DFT results

Si-Y-O-N glass (cation ratio Si:Y = 78:22, N/(N+O) = 0.73) by r2SCAN+rVV10 (remark: a learned potential made the glass) => electronic dielectric constant 4.06, static dielectric constant ε0 11.3